Within DFT (r2SCAN), Pd on Si's site in α-quartz SiO2 (P3221) (net spin 1 μB at charge -1 and 0 μB at charge -2, in a metastable form at charge -2) (remark: a lower electronic state was found; other motions may carry the capture; one vibration describes it poorly; a lower state was found; such barriers missed their lab check, and real ones can be far lower) is found to have a non-radiative electron-capture barrier by Marcus theory, starting from charge state -1 of 0.14 eV.